Simulation summary

At the r2SCAN+rVV10 level, Cs2Pt3Se4 (space group Fmmm) shows an electron density-of-states effective mass of 2.42 m₀, a lightest principal electron mass of 0.59 m₀, a largest principal value of the conduction-band effective mass tensor of 2.08 m₀, an energy separation to the next conduction band at the CBM of 0.52 eV, a hole density-of-states effective mass of 0.93 m₀ and an effective hole mass mh* along the direction of smallest mass of 0.68 m₀.
According to r2SCAN+rVV10, MgMnBr6 (space group R-3) has an electron density-of-states effective mass of 3.76 m₀, a lightest principal electron mass of 1.25 m₀, a largest principal value of the conduction-band effective mass tensor of 2.09 m₀, an energy separation to the next conduction band at the CBM of 0.31 eV, a hole density-of-states effective mass of 1.23 m₀ and an effective hole mass mh* along the direction of smallest mass of 0.51 m₀.
At the r2SCAN+rVV10 level, InSeCl (space group Pmmn) shows an electron density-of-states effective mass of 0.32 m₀, a lightest principal electron mass of 0.27 m₀, a largest principal value of the conduction-band effective mass tensor of 0.45 m₀, an energy separation to the next conduction band at the CBM of 0.28 eV, a hole density-of-states effective mass of 1.95 m₀ and an effective hole mass mh* along the direction of smallest mass of 0.25 m₀.
According to r²SCAN, Sr2YPaO6 (space group Fm-3m) has an electron density-of-states effective mass of 33.83 m₀, an energy separation to the next conduction band at the CBM of 0.01 eV, a hole density-of-states effective mass of 13.09 m₀, an effective hole mass mh* along the direction of smallest mass of 1.01 m₀, a hole effective mass in the heaviest direction of 1.01 m₀ and an energy separation to the next band at the valence band maximum of 0.11 eV.
At the r2SCAN+rVV10 level, Zr2RhIrBi2 (space group I-42d) shows an electron density-of-states effective mass of 0.31 m₀, a lightest principal electron mass of 0.36 m₀, a largest principal value of the conduction-band effective mass tensor of 0.37 m₀, an energy separation to the next conduction band at the CBM of 0.24 eV, a hole density-of-states effective mass of 1.66 m₀ and an effective hole mass mh* along the direction of smallest mass of 0.55 m₀.
According to r2SCAN+D4, SiH (space group Pnma) has an electron density-of-states effective mass of 0.49 m₀, a closest approach in energy of the next band to the lowest conduction band in the vicinity of the CBM of 0.35 eV, a lightest principal electron mass of 0.14 m₀, a largest principal value of the conduction-band effective mass tensor of 1.22 m₀, an energy separation to the next conduction band at the CBM of 0.45 eV and a hole density-of-states effective mass of 1.91 m₀.
At the r²SCAN level, TlCu3O2 (space group P-3m1) shows an electron density-of-states effective mass of 1.322 m₀, a lightest principal electron mass of 0.545 m₀, a largest principal value of the conduction-band effective mass tensor of 0.775 m₀, an energy separation to the next conduction band at the CBM of 1.73 eV, a hole density-of-states effective mass of 2.61 m₀ and an effective hole mass mh* along the direction of smallest mass of 0.939 m₀.
At the r2SCAN+rVV10 level, AgZn2GaTe4 (space group P-42m) shows an electron density-of-states effective mass of 0.19 m₀, a lightest principal electron mass of 0.19 m₀, a largest principal value of the conduction-band effective mass tensor of 0.20 m₀, an energy separation to the next conduction band at the CBM of 1.21 eV, a hole density-of-states effective mass of 0.55 m₀ and an effective hole mass mh* along the direction of smallest mass of 0.40 m₀.
According to r2SCAN+rVV10, InCrS3 (space group R3c) has an electron density-of-states effective mass of 2.37 m₀, a lightest principal electron mass of 1.17 m₀, a largest principal value of the conduction-band effective mass tensor of 1.26 m₀, an energy separation to the next conduction band at the CBM of 0.40 eV, a hole density-of-states effective mass of 4.28 m₀ and an effective hole mass mh* along the direction of smallest mass of 2.17 m₀.
At the r²SCAN level, LiYS2 (space group P3m1) shows an electron density-of-states effective mass of 5.03 m₀, a lightest principal electron mass of 0.60 m₀, a largest principal value of the conduction-band effective mass tensor of 29.57 m₀, an energy separation to the next conduction band at the CBM of 2.35 eV, a hole density-of-states effective mass of 1.98 m₀ and an effective hole mass mh* along the direction of smallest mass of 0.70 m₀.
At the r²SCAN level, Sc3Ga5O12 (space group Pc) shows an electron density-of-states effective mass of 0.40 m₀, a lightest principal electron mass of 0.38 m₀, a largest principal value of the conduction-band effective mass tensor of 0.48 m₀, an energy separation to the next conduction band at the CBM of 1.30 eV, a hole density-of-states effective mass of 9.07 m₀ and an effective hole mass mh* along the direction of smallest mass of 5.43 m₀.
According to r²SCAN, Ca2MnAs2 (space group Cmc21) has an electron density-of-states effective mass of 0.67 m₀, a lightest principal electron mass of 0.29 m₀, a largest principal value of the conduction-band effective mass tensor of 1.12 m₀, an energy separation to the next conduction band at the CBM of 0.36 eV, a hole density-of-states effective mass of 2.73 m₀ and an effective hole mass mh* along the direction of smallest mass of 0.81 m₀.
At the r2SCAN+rVV10 level, Rb2PbHgBr6 (space group Fm-3m) shows an electron density-of-states effective mass of 0.58 m₀, a lightest principal electron mass of 0.23 m₀, a largest principal value of the conduction-band effective mass tensor of 0.23 m₀, an energy separation to the next conduction band at the CBM of 3.89 eV, a hole density-of-states effective mass of 1.38 m₀ and an effective hole mass mh* along the direction of smallest mass of 0.44 m₀.
According to r²SCAN, NbSeI (space group F-43m) has an electron density-of-states effective mass of 3.29 m₀, a lightest principal electron mass of 3.05 m₀, a largest principal value of the conduction-band effective mass tensor of 3.05 m₀, an energy separation to the next conduction band at the CBM of 0.34 eV, a hole density-of-states effective mass of 12.32 m₀ and an effective hole mass mh* along the direction of smallest mass of 13.25 m₀.
According to r2SCAN+rVV10, MgZrNi2Bi2 (space group I-42d) has an electron density-of-states effective mass of 2.03 m₀, a lightest principal electron mass of 0.54 m₀, a largest principal value of the conduction-band effective mass tensor of 3.68 m₀, an energy separation to the next conduction band at the CBM of 0.14 eV, a hole density-of-states effective mass of 0.33 m₀ and an effective hole mass mh* along the direction of smallest mass of 0.24 m₀.
According to r2SCAN+rVV10, ThNI (space group R-3m) has an electron density-of-states effective mass of 0.64 m₀, a lightest principal electron mass of 0.68 m₀, a largest principal value of the conduction-band effective mass tensor of 0.68 m₀, an energy separation to the next conduction band at the CBM of 1.20 eV, a hole density-of-states effective mass of 3.02 m₀ and an effective hole mass mh* along the direction of smallest mass of 0.68 m₀.